Within DFT-HSE06, a neutral Se-site vacancy (site 4 of 8) in a sheet of zirconium tantalum tin selenide Zr2TaSnSe8 (36-atom simulation cell, with respect to the elemental phases) (remark: doubtful: it includes the strain energy of another functional's geometry) is found to have a formation energy of 2.08 eV.

Neutral antisite Sc on the W sublattice in Sc4WRu5 intermetallic [No. 123] (40-atom simulation cell, with respect to the elemental phases) was studied in DFT-PBEsol, where its formation energy equals -1.59 eV.

Neutral Cu at an interstitial site in Mg2STe [No. 160] (64-atom simulation cell, with respect to the elemental phases) was studied in DFT-r2SCAN, where its formation energy equals 2.38 eV.

Within DFT-r2SCAN, neutral interstitial Zr in CSeTiZr [No. 187] (32-atom simulation cell, with respect to the elemental phases) is found to have a formation energy of 8.60 eV.

A neutral Zn vacancy in YPd2Zn4 [P42/mnm] (28-atom cell, from the pure elements) was studied in DFT-r2SCAN, where its formation energy equals 1.27 eV.

A neutral Rh-site vacancy (next to 2 Ir and 10 Rh) in IrRh7 intermetallic [No. 225] (32-atom cell, Rh-rich growth conditions) was studied in r2SCAN+D3(BJ), where its formation energy equals 2.07 eV.

Neutral interstitial As in As5GaIn5Sb [No. 8] (36-atom simulation cell, with respect to the elemental phases) was studied in BEEF-vdW (remark: doubtful: it includes the strain energy of another functional's geometry), where its formation energy equals 2.50 eV.

Within PET-MAD-S 1.6 (machine-learned potential), neutral antisite In on the Y sublattice in Y2Zn2In intermetallic [No. 127] (30-atom simulation cell, with respect to the elemental phases) is found to have a formation energy of 1.04 eV.

A neutral Co-site vacancy in β-CoHO2 (64-atom simulation cell, with respect to the elemental phases) was studied in DFT-PBEsol (remark: doubtful: the cell's symmetry or starting geometry may have kept it from a lower structure), where its formation energy equals 3.03 eV.

Neutral interstitial Sn in Ni7Sn8 intermetallic [No. 10] (30-atom cell, Ni-rich growth conditions) was studied in DFT-r2SCAN, where its formation energy equals 2.68 eV.

A neutral Ge-site vacancy (site 2 of 5) in C2Ge5Si5 [No. 1] (48-atom simulation cell, with respect to the elemental phases) was studied in DFT-HSE06 (remark: doubtful: it includes the strain energy of another functional's geometry), where its formation energy equals 1.46 eV.

Within optB86b-vdW, neutral antisite Y on the Sc sublattice (site 4 of 5) in yttrium scandium aluminum nitride YSc5AlN7 [No. 8] (28-atom simulation cell, with respect to the elemental phases) (remark: doubtful: it includes the strain energy of another functional's geometry) is found to have a formation energy of 0.83 eV.

Neutral antisite S on the Te sublattice (site 2 of 5) in Cd5MgSTe5 [No. 156] (36-atom simulation cell, with respect to the elemental phases) was studied in DFT-HSE06 (remark: doubtful: it includes the strain energy of another functional's geometry), where its formation energy equals -0.26 eV.

Within DFT-HSE06, a neutral C-site vacancy in CN5Nb4Ta2 [No. 187] (48-atom simulation cell, with respect to the elemental phases) (remark: doubtful: it includes the strain energy of another functional's geometry) is found to have a formation energy of 2.01 eV.

Neutral antisite Rh on the vanadium sublattice (next to 8 V) in V8Rh intermetallic [No. 139] (27-atom cell, Rh-rich growth conditions) was studied in MACE-MPA-0 (machine-learned potential), where its formation energy equals -1.03 eV.

Within DFT-PBEsol, a neutral Ge-site vacancy (site 2 of 2) in Ge3Se8Sn [No. 5] (36-atom simulation cell, with respect to the elemental phases) is found to have a formation energy of 1.96 eV.

Neutral antisite S on the Se sublattice in SSeZr [No. 10] (24-atom simulation cell, with respect to the elemental phases) was studied in DFT (LDA) (remark: doubtful: it includes the strain energy of another functional's geometry), where its formation energy equals -0.49 eV.

Within r2SCAN+D3(BJ), neutral interstitial Zr in At6VZr [No. 162] (24-atom simulation cell, with respect to the elemental phases) is found to have a formation energy of 0.83 eV.

Within DFT-HSE06, a neutral Pt vacancy (next to 3 Ni and 9 Pt) in Pt3Ni [P-6m2] (36-atom cell, Pt-rich) (remark: doubtful: it includes the strain energy of another functional's geometry) is found to have a formation energy of 1.22 eV.

Within DFT-r2SCAN, a neutral Pt-site vacancy in PtCu2Al2 intermetallic [No. 156] (30-atom simulation cell, with respect to the elemental phases) is found to have a formation energy of 3.17 eV.

Within DFT-HSE06, a neutral Au vacancy in TiAuZnGa [Pmmm] (32-atom cell, from the pure elements) (remark: doubtful: it includes the strain energy of another functional's geometry) is found to have a formation energy of 1.79 eV.

Neutral antisite Ga on the In sublattice (site 1 of 3) in Ga2In3P4Sb [No. 1] (40-atom simulation cell, with respect to the elemental phases) was studied in DFT-r2SCAN, where its formation energy equals -0.12 eV.

A neutral Ir-on-Ta antisite (site 2 of 4) in TaVIr2Ge2 [Pm] (48-atom cell, from the pure elements) was studied in SG4 (remark: doubtful: it includes the strain energy of another functional's geometry), where its formation energy equals 2.60 eV.

Within DFT-PBEsol, a neutral In-site vacancy (next to 3 N) in As2Ga3In3N4 [No. 8] (36-atom simulation cell, with respect to the elemental phases) is found to have a formation energy of 2.76 eV.

A neutral Sc vacancy in Sc3Ru2IrAl3 [P-62m] (27-atom cell, from the pure elements) was studied in SOGGA, where its formation energy equals 3.81 eV.

Within DFT (LDA), a neutral Zn-site vacancy (site 3 of 3) in Cu6Zn6In intermetallic [No. 12] (26-atom simulation cell, with respect to the elemental phases) (remark: doubtful: it includes the strain energy of another functional's geometry) is found to have a formation energy of 1.70 eV.

Within DFT-PBEsol, neutral antisite Co on the S sublattice in CoS2Te [No. 166] (28-atom simulation cell, with respect to the elemental phases) is found to have a formation energy of 2.04 eV.

Within DFT-r2SCAN, a neutral Sb-site vacancy (next to 4 Al) in indium aluminum antimonide InAlSb2 [No. 115] (32-atom simulation cell, with respect to the elemental phases) is found to have a formation energy of 4.03 eV.

Neutral antisite Se on the S sublattice in SSe3Sn2 [No. 31] (24-atom simulation cell, with respect to the elemental phases) was studied in rev-vdW-DF2, where its formation energy equals 0.23 eV.

Within OFR2, a neutral In-site vacancy in Mg3Pd4In2 intermetallic [No. 164] (36-atom simulation cell, with respect to the elemental phases) (remark: doubtful: it includes the strain energy of another functional's geometry) is found to have a formation energy of 2.28 eV.

Neutral interstitial Sn in barium tin oxide BaSn2O3 [No. 52] (24-atom simulation cell, with respect to the elemental phases) was studied in MACE-MPA-0 (machine-learned potential), where its formation energy equals 2.21 eV.

Within r2SCAN+SOC, a neutral Sr-site vacancy in SrZn2Al6 intermetallic [No. 123] (36-atom simulation cell, with respect to the elemental phases) is found to have a formation energy of 2.57 eV.